Simulation summary

wurtzite GaN in No. 186, substitutional Sc on the Ga site complexed with a N-site vacancy, charge +2, spin 1/2, about Cs symmetry, nucleus: Ga with 3 N at 1.88 to 1.89 Å, 3.35 Å from the atom with the most spin; HSE06 (remark: the isotropic part lacks core polarization); ⁶⁹Ga A-tensor eigenvalue of least magnitude -2.89 MHz; ⁶⁹Ga principal hyperfine coupling constant (second largest in magnitude) -58.9 MHz; largest-magnitude principal value of the ⁶⁹Ga hyperfine tensor -59.1 MHz
beta-Ga2O3 in No. 12, substitutional Re on the Ga site, charge +3, spin 1/2, on the Ga site with 6 O at a mean 2.00 Å, about Cs symmetry, nucleus: Ga with 4 O at 1.81 to 1.94 Å, 3.53 Å from the atom with the most spin, mean of 2 alike; HSE06 (remark: the isotropic part lacks core polarization); ⁶⁹Ga A-tensor eigenvalue of least magnitude 8.33 MHz; ⁶⁹Ga principal hyperfine coupling constant (second largest in magnitude) 8.39 MHz; largest-magnitude principal value of the ⁶⁹Ga hyperfine tensor 11.3 MHz